Computed values

Formula; Case; Functional; Remark; Permeation barrier (highest point on the lowest-barrier path through the glass, relative to the free gas) [eV]; Activation energy for diffusion, from the most stable site to the top of the easiest path through the glass [eV]; ZPE-corrected minus uncorrected permeation barrier [eV]
amorphous SiO2 of low density; one Kr atom, at one cell's bottleneck, in a ring of 9 Si and 9 O atoms, centred 2.76 Å from the nearest atom of the undisturbed glass, closest contact Kr to O 2.98 Å; r2SCAN+rVV10; "not checked against measurements; the glass is a bond-switching model"; 0.07; 0.33; 0.01